First-principles data

formula, case, functional, remark, result
4H-BiScO3, "sp. gr. P31c, zero applied stress", r²SCAN+rVV10, not checked against measurements; the 4H hexagonal cell's phonons weren't tested, average Bi–ligand bond length 2.279 Å; effective coordination number of Bi 4.3; average Sc–ligand bond length 2.090 Å; effective coordination number of Sc 5.6
"TiO2 (anatase, 12 f.u.) with 2 of the Ti sites occupied by Bi and 1 of the O sites vacant", "minimum-energy configuration among those examined, symmetry P1, at zero applied stress", r²SCAN+rVV10, not checked against measurements; the anatase cell is partly reconstructed, average Bi–ligand bond length 2.266 Å; effective coordination number of Bi 5; average Ti–ligand bond length 1.913 Å; effective coordination number of Ti 5.1